Computed values

Task: estimate the r2SCAN+rVV10//rev-vdW-DF2 result for the reaction MoOCl4* → MoOCl3* + Cl* on Mo(321) (remark: the same calculation in rev-vdW-DF2 missed its lab check; it probably has a faster way to split; further bonds break past the saddle).
Answer: activation energy from the adsorbed reactant 0.06 eV and transition-state energy referenced to the vapour-phase reactant -7.53 eV